Computed values

| crystal | space group | system | theory | result |
|---|---|---|---|---|
| YAlO3 | Pnma | P substituting for O (4-fold site), 8.33% P | DFT-r2SCAN | unit-cell edge length a 5.336 angstrom; length of lattice vector b 7.901 angstrom; unit cell dimension c 5.268 angstrom; average nearest-neighbor distance at the 2-coordinate dopant site 2.287 angstrom; lattice volume change on a per-atom basis 9.118 % |
| monoclinic Ba₃Sn₂O₇ | P2/m | - | DFT-r2SCAN | unit-cell edge length a 4.161 angstrom; length of lattice vector b 4.073 angstrom; unit cell dimension c 11.35 angstrom |
| rhombohedral CaAl₂B₂O₇ | R32 | substitutional Zn impurity at the Al site (ZnAl), substitution level 1/8 | DFT-r2SCAN | unit-cell edge length a 4.815 angstrom; unit cell dimension c 23.76 angstrom; average nearest-neighbor distance at the 4-coordinate dopant site 1.894 angstrom; lattice volume change on a per-atom basis 1.275 % |
| triclinic Pt₅Se₉Te | P1 | - | r²SCAN+rVV10 | unit-cell edge length a 3.769 angstrom; length of lattice vector b 6.434 angstrom; unit cell dimension c 14.04 angstrom |
| MnFe3Ni | I4mm | - | DFT-r2SCAN | unit-cell edge length a 2.838 angstrom; unit cell dimension c 14.98 angstrom; theoretical density 7.738 g/cm3; average nearest-neighbor distance ⟨d_NN⟩ 2.471 angstrom; minimum nearest-neighbour distance 2.428 angstrom |
| monoclinic PtPdTe₂Se₂ | P2₁/c | substitutional Cl impurity at the Se site (ClSe), substitution level 1/8 | r²SCAN+rVV10 | unit-cell edge length a 6.440 angstrom; length of lattice vector b 6.363 angstrom; unit cell dimension c 6.451 angstrom; average nearest-neighbor distance at the 3-coordinate dopant site 2.672 angstrom; lattice volume change on a per-atom basis 0.413 % |
| Hf4SiN3 | P63/mmc | - | DFT-r2SCAN | unit-cell edge length a 3.205 angstrom; unit cell dimension c 23.70 angstrom |
| trigonal Pt₂SSe₃ | P3m1 | substitutional Br impurity at the Se site (BrSe) (site 1 of 3), 16.7% Br doping | r²SCAN+rVV10 | unit-cell edge length a 3.688 angstrom; unit cell dimension c 10.60 angstrom; average nearest-neighbor distance at the 3-coordinate dopant site 2.723 angstrom; lattice volume change on a per-atom basis 0.679 % |
| tetragonal CoPt₂Al | I4/mmm | substitutional In impurity at the Al site (InAl), substitution level 1/8 | DFT-PBEsol | unit-cell edge length a 3.887 angstrom; unit cell dimension c 7.255 angstrom; average nearest-neighbor distance at the 12-coordinate dopant site 2.740 angstrom; lattice volume change on a per-atom basis 1.462 % |
| gray tin (Sn) | - | substitutional Nb (NbSn), substitution level 1/32 | DFT-r2SCAN | unit-cell edge length a 6.559 angstrom; average nearest-neighbor distance at the 4-coordinate dopant site 2.760 angstrom; lattice volume change on a per-atom basis -0.370 % |
| rhombohedral Hf₆InN | R3̄ | substitutional P impurity at the N site (PN), substitution level 1/4 | DFT-r2SCAN | unit-cell edge length a 8.515 angstrom; unit cell dimension c 7.712 angstrom; average nearest-neighbor distance at the 6-coordinate dopant site 2.448 angstrom; lattice volume change on a per-atom basis 2.687 % |
| monoclinic CuZrI₆ | C2 | - | r²SCAN+D3(BJ) | unit-cell edge length a 7.198 angstrom; length of lattice vector b 12.80 angstrom; unit cell dimension c 6.911 angstrom |
| tetragonal Hf₅Te₄ | I4/m | substitutional Y impurity at the Hf site (YHf) (12-fold site), 20% Y doping | DFT-r2SCAN | unit-cell edge length a 11.06 angstrom; unit cell dimension c 3.737 angstrom; average nearest-neighbor distance at the 12-coordinate dopant site 3.237 angstrom; lattice volume change on a per-atom basis 5.040 % |
| FeCo2Ga | Fm-3m | Zn substituting for Fe, 1 in 8 | DFT-PBEsol | unit-cell edge length a 5.636 angstrom; average nearest-neighbor distance at the 8-coordinate dopant site 2.478 angstrom; lattice volume change on a per-atom basis -0.025 % |
| Y2BiO2 | I4/mmm | Er substituting for Y, 1 in 10 | DFT-PBEsol | unit-cell edge length a 3.833 angstrom; unit cell dimension c 13.43 angstrom; average nearest-neighbor distance at the 4-coordinate dopant site 2.234 angstrom; lattice volume change on a per-atom basis 0.434 % |
| tetragonal Co₂PdNi | I4̄m2 | - | DFT-r2SCAN | unit-cell edge length a 3.706 angstrom; unit cell dimension c 6.936 angstrom |
| orthorhombic Au₄CuGa₂ | Pbam | - | DFT-r2SCAN | unit-cell edge length a 6.099 angstrom; length of lattice vector b 12.06 angstrom; unit cell dimension c 3.167 angstrom |
| monoclinic Y₃Te₂S₂ | C2/m | - | DFT-r2SCAN | unit-cell edge length a 13.34 angstrom; length of lattice vector b 4.034 angstrom; unit cell dimension c 7.370 angstrom; theoretical density 4.958 g/cm3; average nearest-neighbor distance ⟨d_NN⟩ 2.854 angstrom; lattice angle β of the conventional cell 98.07 degrees |
| Zn5S3Se2 | Imm2 | - | DFT-r2SCAN | unit-cell edge length a 3.889 angstrom; length of lattice vector b 19.44 angstrom; unit cell dimension c 5.491 angstrom; theoretical density 4.648 g/cm3; average nearest-neighbor distance ⟨d_NN⟩ 2.356 angstrom; minimum nearest-neighbour distance 2.335 angstrom |
| NbFePd14 | P4/mmm | Au substituting for Pd (site 4 of 5), 1 in 28 | DFT-PBEsol | unit-cell edge length a 5.517 angstrom; unit cell dimension c 7.685 angstrom; average nearest-neighbor distance at the 12-coordinate dopant site 2.741 angstrom; lattice volume change on a per-atom basis 0.547 % |
| orthorhombic La₄Pt₃Ag | Pmm2 | - | DFT-r2SCAN | unit-cell edge length a 4.009 angstrom; length of lattice vector b 4.657 angstrom; unit cell dimension c 11.18 angstrom |
| monoclinic Sc₇GaN₈ | C2/m | substitutional C impurity at the N site (CN) (site 2 of 4), substitution level 1/24 | DFT-r2SCAN | unit-cell edge length a 13.81 angstrom; length of lattice vector b 3.171 angstrom; unit cell dimension c 10.47 angstrom; average nearest-neighbor distance at the 6-coordinate dopant site 2.231 angstrom; lattice volume change on a per-atom basis 0.555 % |
| A15 Nb3Pt | Pm-3n | V substituting for Pt, 1 in 8 | DFT-r2SCAN | unit-cell edge length a 5.171 angstrom; average nearest-neighbor distance at the 12-coordinate dopant site 2.857 angstrom; lattice volume change on a per-atom basis -0.043 % |
| Rh2Cu2Zn3 | R-3m | Ru substituting for Rh, 25% Ru | DFT-r2SCAN | unit-cell edge length a 4.158 angstrom; unit cell dimension c 18.10 angstrom; average nearest-neighbor distance at the 14-coordinate dopant site 2.728 angstrom; lattice volume change on a per-atom basis 0.106 % |